First-principles data

* Nb cluster with 5 atoms on W(110), lowest-energy 3D or upright configuration: r2SCAN+rVV10 smallest Nb-Nb separation within the cluster 2.40 Å, shortest interatomic distance to W in the surface 2.47 Å, cluster charge by Bader (QTAIM) partitioning 1.31 e, cluster net spin magnetic moment from Hirshfeld analysis 0.0 μB, adhesion energy relative to the free cluster frozen in its supported geometry (positive = bound) 19.67 eV